Simulation summary

According to PET-MAD-S 1.6 (machine-learned potential), Hf3N2O3 in Cmcm (-2.25% uniaxial strain along [100]) has a strain energy Es of 5.075 meV atom⁻¹ and a uniaxial stress σ (positive in tension) of -5.018 GPa.
According to PET-MAD-S 1.6+D3(BJ) (machine-learned potential), W2MoS6 in P3m1 (-1.5% biaxial strain in the (0001) plane) has a strain energy Es of 8.155 meV atom⁻¹ and a mean biaxial stress (tension positive) of -4.925 GPa.
According to PET-MAD-S 1.6+D3(BJ) (machine-learned potential), Rb2WO4 in C2/m (+0.75% biaxial strain in the (001) plane) has a strain energy Es of 0.444 meV atom⁻¹ and a mean biaxial stress (tension positive) of 0.464 GPa.
According to MACE-MPA-0 (machine-learned potential), NiVTe4 in P2_1/m (+1.2% uniaxial strain along [010]) has a strain energy Es of 0.367 meV atom⁻¹ and a uniaxial stress σ (positive in tension) of 0.387 GPa.
At the PBE level, ordered Hf0.75Zr0.25O2 in P-42m (-0.5% uniaxial strain along [001]) shows a strain energy Es of 0.290 meV atom⁻¹ and a uniaxial stress σ (positive in tension) of -1.309 GPa.
According to PET-OMat-S (machine-learned potential), ordered Zr0.5Ti0.5O2 in I-4m2 (+1.5% biaxial strain in the (001) plane) has a strain energy Es of 4.745 meV atom⁻¹ and a mean biaxial stress (tension positive) of 3.842 GPa.
At the MACE-MPA-0 (machine-learned potential) level, Sr2RuNbO6 in I4/m (+1.5% biaxial strain in the (001) plane, other dimensions held) shows a strain energy Es of 5.934 meV atom⁻¹ and a mean biaxial stress (tension positive) of 4.648 GPa.
At the PBEsol level, WO3 in Pm-3m (-0.5% biaxial strain in the (001) plane) shows a strain energy Es of 1.630 meV atom⁻¹ and a mean biaxial stress (tension positive) of -3.515 GPa.